Simulation summary

[PBEsol] S segregated at the Σ9 (114)[11̄0] symmetric tilt grain boundary in fcc Cu, one solute atom per 1.08 nm² (remark: the same calculation in r2SCAN missed its lab check): min E_seg vs. substitutional solute in bulk Cu (E_seg < 0: segregation favored) = -0.49 eV
[PBE0-D3(BJ)/SMD//B3LYP-D4] the aqueous cleavage of the Si-N bond of Si(NH2)F2-NHSiH3 (a cluster model of silicon nitride) by HF2⁻, 3 further explicit waters, etchant at 1 mol/L, associative path (remark: this method missed its lab check; the change with temperature is unreliable; ωB97M-V's Si-N barriers are far below those from measured etch rates): lg(k/s⁻¹) per bond from Eyring theory at 80 °C and c(etchant) = 1 mol/L = 5.9
[DD-RSH-CAM] cubic BAs (F-43m), interstitial Cl (remark: a lower state may be missing; this method missed its lab check): highest thermodynamically stable charge state = 1 e, lower limit of the stable charge states = -1 e
[r2SCAN] ordered Hf₀.₅Zr₀.₅O₂ (Pc), N interstitial migration, an ordered alloy, path: the lowest for long-range travel along one line, charge +3 (remark: a rival form or path lies close; not checked against measurements): migration barrier at a hydrostatic volumetric strain of -1.5% = 0.949 eV, migration barrier at a hydrostatic volumetric strain of +1.5% = 0.941 eV, E_m at -2% biaxial (001) in-plane strain = 0.899 eV, E_m at +2% biaxial (001) in-plane strain = 1.044 eV, migration barrier E_m, uniaxially stressed along [100] to -1% strain = 1.018 eV, migration barrier E_m, uniaxially stressed along [100] to +1% strain = 0.872 eV
[r²SCAN-D4/SMD//B3LYP-D4 with 12 explicit outer waters] the aqueous equilibrium [Pb(HO2)(H2O2)(OH)(H2O)] + HO2⁻ ⇌ [Pb(HO2)3(H2O)]⁻ + H2O, ligand, in any protonation state: peroxide (remark: the same calculation in ωB97M-V/SMD missed its lab check; the method's mean absolute error on like measurements is 1.9 log units): log10 of the stability constant at 25 °C = 0.7
[r2SCAN] S at the fcc Ir Σ5 (310)[001] symmetric tilt GB, substituting on the most open Ir site, one solute atom per 0.94 nm² (remark: this method missed its lab check): E_seg relative to a substitutional site in bulk Ir (negative if bound) = -1.49 eV
[HSE06 on r²SCAN+rVV10 geometries] polar orthorhombic (Pca21) Hf₀.₅Zr₀.₅O₂ with Al on 6.25% of the cation sites and compensating vacancies on 1.56% of the O sites, (111) film at 0% biaxial strain, one quasi-random Hf15Zr15Al2O63 cell, uniform polarization reversal with oxygen crossing the cation planes, through Pbcm: calculated energy band gap (at the transition state) = 4.93 eV
[DD-r²SCAN] ZnO, zinc-site potassium, energetically preferred configuration in each charge state (remark: not checked against measurements): min eig(P_ij), elastic dipole tensor, q = -1, E_F − E_VBM = 0 (positive for expansion) = 11.3 eV, middle eigenvalue of the elastic dipole tensor, charge state -1, E_F at the valence band maximum (positive for lattice expansion) = 11.7 eV, largest principal value of the elastic dipole tensor in charge state -1 with the Fermi level at the VBM (positive for lattice expansion) = 11.7 eV
[DD-PBE0] interstitial O in amorphous In-Ga-Zn oxide (In:Ga:Zn = 1:2:1), at a site where it rests at charge 0 as a peroxide ion, with O bonded to In at 2.11 Å, Zn at 2.11 Å, and O bonded to Ga at 1.85 Å, In at 2.32 Å, Fermi level at the conduction band minimum, against ½O2 (remark: a learned potential made the glass; not checked against measurements, and a related check on crystals missed; a single hole may be bound too weakly; one site in one model): defect formation energy, q = -1 = -0.28 eV
[PBEsol on rescaled r²SCAN geometries] TiN (Fm-3m), free-standing 0.48 nm diameter [111] nanowire, 14 atoms per repeat, as Ti7N7, 300 K, current along the wire (remark: not checked against measurements; another spin state competes): ballistic conductance at E − E_F = -0.2 eV = 1.43 G₀, ballistic conductance at E − E_F = -0.1 eV = 1.25 G₀, ballistic conductance at E − E_F = +0.1 eV = 1.12 G₀, ballistic conductance at E − E_F = +0.2 eV = 0.414 G₀
[HSE06] rutile GeO₂ (P4₂/mnm), interstitial Cr (Crᵢ) (remark: a lower state may be missing; this method missed its lab check on levels): emission linewidth at 300 K for hole capture by the +2 charge state = 0.89 eV
[PBEsol] polar orthorhombic (Pca21) ZrO₂ with Ca on 3.12% of the cation sites and compensating vacancies on 1.56% of the O sites, clamped to the polar phase's (111) plane at -1% biaxial strain, in its own lowest orientation, one quasi-random Zr31CaO63 cell (remark: not checked against measurements): shortest edge length of the pseudo-cubic unit cell = 5.040 angstrom, intermediate pseudocubic lattice constant = 5.075 angstrom, longest pseudocubic lattice parameter = 5.236 angstrom
[HSE06 on r²SCAN geometries] amorphous indium zinc oxide with an atomic In:Zn ratio of 2:1, O atom (bonded to 1 In and 3 Zn at 1.91 to 2.13 Å), defect-free, quenched sample 2 (remark: such values missed their lab check; a learned potential made the glass): ¹⁷O QCC (C_Q) = 1.34 MHz
[harmonic transition-state theory on r²SCAN+rVV10//rev-vdW-DF2] reaction N₂H₄* + O* → NH₂NH* + OH* on the W(110) surface (remark: the same calculation in rev-vdW-DF2 missed its lab check on barriers; the barrier may be too low, as DFT didn't follow the whole path): log10 of the forward reaction rate per site in s⁻¹ at unit coverages and 200 °C = 6.7, log10 of the forward reaction rate per site in s⁻¹ at unit coverages and 300 °C = 7.7, log10 of the forward reaction rate per site in s⁻¹ at unit coverages and 400 °C = 8.5, log10 of the reverse rate coefficient in s⁻¹ per surface site at 300 °C, for unit coverages of the reacting species = 7.1
[r²SCAN+rVV10] RuCp2 adsorbed on bare α-MoO3(010), coverage 0.77 per nm², intact (remark: not checked against measurements; the gap nearly closes, so it's sensitive to the cell and method): adsorption energy (negative if bound) = -0.83 eV
[PBE0-D3(BJ)//ωB97X-D3(BJ)] electron-impact fragmentation of HfF₃(NH₂) gas into the positive ion HfF₃⁺ and the negative ion NH₂⁻ (remark: not checked against measurements): thermodynamic energy threshold E_thr at 0 K = 12.02 eV
[r2SCAN] the D022 Al3Ti(112) / 7.3 Cl atoms per nm² / D022 Al3Ti(112) junction, listed from the bottom up, close-packed rows parallel, the two leads aligned (remark: this method missed its lab check; an idealized interface; a small or negative work is unsure; it has moments that may be an artifact): W_sep at the weakest cut = 0.14 J/m2
[HSE06] polar orthorhombic HfO₂ (S.G. 29, Pca21), 6.25% O site vacancies, uncompensated, stress-free, Hf32O60 cell, single domain, axis 1 the long one and 3 along the polarization as counted from fluorite (remark: not checked against measurements): piezoelectric stress coefficient e33 = -1.70 C/m², piezoelectric stress coefficient e31 = -1.52 C/m², piezoelectric stress coefficient e32 = -1.33 C/m², piezoelectric stress coefficient e15 = -0.19 C/m², piezoelectric stress coefficient e24 = 0.60 C/m²
[PBEsol] Hf₀.₅Zr₀.₅O₂ with the monoclinic P21/c structure, La acceptors on 6.25% of the cation sublattice, O-site vacancies (1.56%) providing charge compensation, clamped to the polar phase's (111) plane at +1% biaxial strain, in its own lowest orientation, one quasi-random Hf15Zr15La2O63 cell (remark: not checked against measurements): shortest edge length of the pseudo-cubic unit cell = 4.960 angstrom, intermediate pseudocubic lattice constant = 5.115 angstrom, longest pseudocubic lattice parameter = 5.317 angstrom
[r²SCAN+rVV10] WCl5 adsorbed on hydroxylated hexagonal La2O3(0001), with 10.0 OH per nm², coverage 0.83 per nm², intact (remark: one of several forms of this termination; the surface is metastable, as it has a lower form; a bond of the surface opens): energy cost of deforming the surface to its adsorbed geometry = 2.65 eV, deformation energy of the adsorbate = 1.68 eV, interaction energy of the deformed adsorbate and surface = -8.97 eV, nonlocal dispersion contribution to the adsorption energy = -0.57 eV, ΔZPE of adsorption = 0.02 eV, largest harmonic wavenumber of the adsorbed species = 367 cm-1
[r²SCAN+rVV10] amorphous WO₃ with 4.1 OH/nm² (model of the native oxide on W), reaction O-H* + HfCpCl3 → O-Hf(C5H5)Cl2* + HCl (HfCpCl3 = trichloro(cyclopentadienyl)hafnium), 1.46 nm² cell (remark: one patch of a glass that a learned potential made): d_TS(H–Cl) of the bond formed in the reaction = 1.39 angstrom, d_TS(Hf–O) of the bond formed in the reaction = 2.29 angstrom, O–H separation at the saddle point for the bond that breaks = 1.48 angstrom, Hf–Cl separation at the saddle point for the bond that breaks = 2.79 angstrom, minimum possible magnitude of the transition state's imaginary frequency = 221 cm-1, zero-point energy correction to the transition-state energy relative to the separated reactants = -0.07 eV
[r²SCAN+rVV10] SiH2(NMe2)2 adsorbed on amorphous HfO2 with 6.7 OH per nm², coverage 0.84 per nm², intact (remark: one small patch, and a learned potential made the glass): energy cost of deforming the surface to its adsorbed geometry = 0.29 eV, deformation energy of the adsorbate = 0.33 eV, interaction energy of the deformed adsorbate and surface = -1.75 eV, nonlocal dispersion contribution to the adsorption energy = -0.71 eV
[transition-state theory on HSE06-D3(BJ)//r²SCAN+rVV10] Cu₂O(100) slab with 5.6 bridge-bonded OH per nm² (native Cu oxide model), MoCl5 adsorbed on a full inhibitor layer of aniline (bound by aniline + OH* → C6H6N* + H2O; 4.2 per nm²), 1.43 nm² cell (remark: not checked against measurements; its electronic state is in doubt; the adsorbed precursor is ionized, so this holds only at about one per cell; with estimated vibrations): molecular desorption activation energy from the local Arrhenius slope at 400 °C = 0.65 eV, decadic logarithm of the molecular desorption rate constant in s⁻¹ at 250 °C = 10.3, decadic logarithm of the molecular desorption rate constant in s⁻¹ at 400 °C = 11.7, decadic logarithm of the molecular desorption rate constant in s⁻¹ at 550 °C = 12.5
[r2SCAN] InP (F4̄3m), in tension along [110], other stresses relaxed: true tensile stress at 15% strain = 9.67 GPa, true tensile stress at 17.5% strain = 10.5 GPa, true tensile stress at 20% strain = 11.1 GPa, true tensile stress at 22.5% strain = 11.4 GPa, true tensile stress at 24.1% strain = 11.5 GPa, true tensile stress at 25% strain = 11.4 GPa
[transition-state theory on r²SCAN-D4//PBE0-D3(BJ)] gas-phase reaction MoO2F2 + H2 → MoO2HF + HF (remark: not checked against measurements): common logarithm of the pseudo-unimolecular rate constant in s⁻¹ at 200 °C with the co-reactant at 100 Pa = -12.9, common logarithm of the pseudo-unimolecular rate constant in s⁻¹ at 300 °C with the co-reactant at 100 Pa = -9.9, common logarithm of the pseudo-unimolecular rate constant in s⁻¹ at 400 °C with the co-reactant at 100 Pa = -7.9
[HSE06] O vacancy near the interface of HfO₂/SiO₂ on the (001) surface of Si, 2.7 Å into the amorphous SiO2 from interface 2, the first interface of SiO2 with HfO2, at a site bonded to 2 Si, Fermi level at the VBM of Si, against O2 molecules (remark: one site in one model; not checked against measurements): formation energy (q = 0) = 5.29 eV
[HSE06] polar o-ZrO₂ co-doped with cation-site Ga (6.25%) and anion-site F (3.12%), stress-free, one quasi-random Zr30Ga2O62F2 cell, single domain, axis 1 the long one and 3 along the polarization as counted from fluorite (remark: not checked against measurements): piezoelectric stress coefficient e33 = -1.45 C/m², piezoelectric stress coefficient e31 = -2.38 C/m², piezoelectric stress coefficient e32 = -1.79 C/m², piezoelectric stress coefficient e15 = -0.49 C/m², piezoelectric stress coefficient e24 = 0.72 C/m²
[r2SCAN] amorphous 2:1:1 indium-gallium-zinc oxide, O atom (bonded to 2 In and 1 Ga; 3.77 Å from the defect) at an O vacancy (charge +2; the missing O was bonded to 2 In and 1 Ga; nearest metals In at 2.2 Å, Ga at 2.9 Å, Zn at 3.2 Å, In at 3.4 Å and Ga at 3.8 Å) (remark: not checked against measurements; a learned potential made the glass; without the cell's charged background, about 0.2 eV higher per unit of positive charge; with the core hole its sign may differ): O 1s BE shift (initial state only) vs. mean O BE of the defect-free film = -0.28 eV, initial-state contribution to the O 1s binding energy shift, referenced to the same atom with no defect present = -0.17 eV
[RPBE//rev-vdW-DF2] CH₃NC(CH₃)NCH₂* on Al/Ni-terminated NiAl(110) (remark: the same calculation in rev-vdW-DF2 missed its lab check): adsorption energy E_ads (negative = bound) = -0.96 eV, formation energy relative to CH₄(g), NH₃(g) and H₂(g) = 5.82 eV
[B2GP-PLYP-D3(BJ)//ωB97X-D3(BJ)] gas-phase dissociative electron attachment e⁻ + AlMe2(CH2SiMe3) → AlMe2 + CH2SiMe3⁻ (remark: not checked against measurements): thermodynamic energy threshold E_thr at 0 K = 2.77 eV
[r2SCAN] amorphous InGaZnO4 of low density (4.75 g/cm³), Zn atom (bonded to 4 O at 1.95 to 2.07 Å), defect-free, quenched sample 3 (remark: such values missed their lab check; a learned potential made the glass): QCC C_Q for Zn-67 = 18.7 MHz, electric-field-gradient (EFG) asymmetry η = 0.87
[r²SCAN ΔSCF on r²SCAN+rVV10 geometries] Ru(0001) surface with a 1/4 ML p(2×2) oxygen adlayer in hcp hollow sites, B atom (bonded to 3 H, and to 3 Ru of the surface) of intact adsorbed BH3, coverage 0.99 per nm² (remark: not checked against measurements; at best metastable, as a reacted form is lower): B 1s BE shift from B with 3 bonded H neighbors in BH₃ vapor (WF of the adsorbate-free surface added) = -4.32 eV, B 1s binding-energy shift excluding final-state relaxation, with the pre-adsorption surface work function added (reference: B bonded to 3 H in gas-phase BH₃) = 0.71 eV, screening contribution to the B 1s binding energy shift with respect to B bound to 3 H in gaseous BH₃, with the work function of the adsorbate-free surface added = -5.03 eV